{"formula": "H5 La2", "sg": "I41/amd", "case": "(110) facet, 9.7 Å thick film", "xc": "DFT-HSE06", "remark": "doubtful: it includes the strain energy of another functional's geometry", "surface energy σ [J/m2]": 0.83}
{"formula": "ZnGa4As4S", "sg": "R3m", "case": "(11-20) surface, 6.0 Å film", "xc": "r2SCAN+D3(BJ)-ATM", "surface energy σ [J/m2]": 0.83}
{"formula": "Ag1 Cu1 Sn1", "sg": "F-43m", "case": "(110) facet, 10.7 Å thick film", "xc": "optB86b-vdW", "remark": "doubtful: it includes the strain energy of another functional's geometry", "surface energy σ [J/m2]": 0.99}
{"formula": "Pd3Cu2", "sg": "P4/mmm", "case": "(110) surface, 7.7 Å film", "xc": "EAM (force field)", "surface energy σ [J/m2]": 1.62}
{"formula": "Cr1 W2", "sg": "Cmcm", "case": "(001) facet, 6.5 Å thick film", "xc": "DFT-PBEsol", "surface energy σ [J/m2]": 3.54}
{"formula": "LaCuNiGe2", "sg": "I-4m2", "case": "(100) surface, 6.3 Å film", "xc": "WC", "remark": "doubtful: it includes the strain energy of another functional's geometry", "surface energy σ [J/m2]": 1.65}
{"formula": "Ga1 N1 Ti3", "sg": "P4/mbm", "case": "(100) facet, 14.1 Å thick film", "xc": "DFT-HSE06", "remark": "doubtful: it includes the strain energy of another functional's geometry", "surface energy σ [J/m2]": 2.23}
{"formula": "Ir4 Mo5 Ni1", "sg": "P4/mmm", "case": "(110) facet, 7.7 Å thick film", "xc": "DFT-HSE06", "remark": "doubtful: it includes the strain energy of another functional's geometry", "surface energy σ [J/m2]": 3.33}
{"formula": "Ga1 Mg4 Zn1", "sg": "P4/mmm", "case": "(110) facet, 9.2 Å thick film", "xc": "r2SCAN+rVV10", "surface energy σ [J/m2]": 0.84}
{"formula": "Ca1 Sc1 Se2", "sg": "R-3m", "case": "(10-10) facet, 5.7 Å thick film", "xc": "DFT-HSE06", "remark": "doubtful: it includes the strain energy of another functional's geometry", "surface energy σ [J/m2]": 1.00}
{"formula": "Ag1 Co2 Ni1", "sg": "I4/mmm", "case": "(100) facet, 5.4 Å thick film", "xc": "DFT-PBEsol", "surface energy σ [J/m2]": 2.15}
{"formula": "double perovskite Ca2FeOsO6", "sg": "P21/c", "case": "(010) surface, 5.5 Å film", "xc": "PET-OMat-S (machine-learned potential)", "surface energy σ [J/m2]": 1.12}